First-principles data

Measurements on Fe2O3 (γ (maghemite)) find a saturation moment per atom of 0.478 μB.
Q: What does r²SCAN+U give for Fe2O3 in Pmn21?
A: The net magnetic moment μ is 0.00 μB/atom.

Task: estimate the HSE result for CdThF6 in C2/m.
Answer: calculated band-gap energy 7.22 eV

Q: What does GGA-PBE give for Y2Cu3Be4 in R-3m?
A: The atomic volume is 14.0 Å³ per atom.

Q: What does HSEsol give for Zn2TeS in I-42d?
A: The atomic volume is 23.2 Å³ per atom.

Experiment gives Mn3O4 (hausmannite, I41/amd) a density of 4.873 g/cm³ (298 K, X-ray cell volume).
Task: estimate the r²SCAN+U result for Mn3O4 in Pbcm.
Answer: density 5.32 g cm⁻³ and ΔE vs. competing phases 42 meV atom⁻¹

Q: What does r²SCAN give for RbAuF2 in I4/mcm?
A: The formation energy per atom is -1.82 eV per atom.

Task: estimate the GGA-PBE result for BiCdS2Br in C2/m.
Answer: net magnetic moment μ 0.00 μB/atom

Task: estimate the r²SCAN result for RbCu2O2F in I41md.
Answer: largest site-resolved magnetic moment 0.59 Bohr magnetons, volume magnetization μ_0M 0.00 T and energy by which FM order is favored over the best competing order -41 meV per magnetic atom

Q: What does r²SCAN+U give for Li2AgFeCl6 in R-3?
A: The largest site-resolved magnetic moment is 4.05 Bohr magnetons, the volume magnetization μ_0M is 0.00 T and the energy by which FM order is favored over the best competing order is -9 meV per magnetic atom.

Q: What does HSE give for LiLaS2 in Pmmn?
A: The formation energy per atom is -2.07 eV per atom.

Task: estimate the GGA-PBEsol result for Th2Pd2Sn in Cmmm.
Answer: calculated band-gap energy 0.00 eV

Experimentally, TlF (distorted NaCl) has a formation enthalpy of -326 kJ/mol.
Q: What does GGA-PBE give for CsCl-type TlF?
A: The formation energy per atom is -1.61 eV per atom.

Q: What does r²SCAN give for KAlCr2O8 in C2/m?
A: The density is 2.85 g cm⁻³, the ΔE vs. competing phases is -43 meV atom⁻¹ and the E_coh is 5.08 eV per atom.

Q: What does HSE give for Li2SiTeO6 in R3?
A: The calculated band-gap energy is 5.60 eV.

Task: estimate the r²SCAN+rVV10 result for Tl5S2Cl in I4/mcm.
Answer: atomic volume 27.7 Å³ per atom

Q: What does r²SCAN+U+rVV10 give for Co2VO4 in I41/amd (remark: the magnetic order is undecided)?
A: The energy by which FM order is favored over the best competing order is -26 meV per magnetic atom.

In the lab, Li3MnN2 (cubic, CaF2-type superstructure) shows a density of 3.07 g/cm³ (X-ray diffraction).
Task: estimate the r²SCAN result for Li3MnN2 in Ibam.
Answer: density 3.19 g cm⁻³ and E_coh 3.52 eV per atom

Task: estimate the r²SCAN result for FePtO4 in P2/c.
Answer: net magnetic moment μ 0.00 μB/atom

Q: What does r²SCAN give for CuRhTeSe3 in Pm?
A: The atomic volume is 20.7 Å³ per atom.

Q: What does HSE give for CoSCl in P63mc?
A: The calculated E_g (direct) is 2.99 eV.

Q: What does r²SCAN+U give for MnTi2Cl6 in P-31m?
A: The largest site-resolved magnetic moment is 4.50 Bohr magnetons and the volume magnetization μ_0M is 0.00 T.

Task: estimate the r²SCAN+U result for Na3Fe6O10 in Cm (remark: the magnetic order is undecided).
Answer: largest site-resolved magnetic moment 4.01 Bohr magnetons, volume magnetization μ_0M 0.19 T, absolute spin polarisation at the Fermi level 14 % and energy by which FM order is favored over the best competing order -50 meV per magnetic atom

Q: What does HSE give for Nb2Br5Cl3 in Cc?
A: The calculated band-gap energy is 1.39 eV.

Q: What does rev-vdW-DF2 give for BaPbO2 in Fdd2?
A: The atomic volume is 19.9 Å³ per atom.